Calculations on a layer of atomic H on the Si-terminated hexagonal MoSi2(10-11) surface (9.8 H atoms per nm²) with RPBE on rescaled rev-vdW-DF2 geometries (remark: the same calculation in rev-vdW-DF2 missed its lab check on pure metals) yield an E$_{ads}$ per H atom (reference ½ H$_2$ gas, exothermic < 0) of -0.16 eV.

Calculations on a layer of atomic H on the Al-terminated NiAl(100) surface (10.6 H atoms/nm²) with r2SCAN+rVV10 on rescaled rev-vdW-DF2 geometries (remark: the same calculation in rev-vdW-DF2 missed its lab check on pure metals; the clean slab may be magnetic) yield an E$_{ads}$ per H atom (reference ½ H$_2$ gas, exothermic < 0) of -0.33 eV.